Computed values

## hexagonal BrGdI (P6₃mc), transition: either
HSE06 fit to orders, Monte Carlo results
magnetic ordering temperature from HSE06 energy mapping: 349 K

## rhombohedral LaLiO₆Re₂ (R3), transition: either
HSE06 fit to orders, Monte Carlo results
magnetic ordering temperature from HSE06 energy mapping: 1027 K

## orthorhombic BrCrS (Pmmn), transition: either
HSE06 fit to orders, Monte Carlo results
magnetic ordering temperature from HSE06 energy mapping: 141 K